When CaBeB2O5 in P21/c is calculated with r²SCAN, the ΔEf is -2.95 eV atom⁻¹. When PtAt₂Br₂ in Cmmm is calculated with HSE06, the calculated bandgap is 0.67 eV.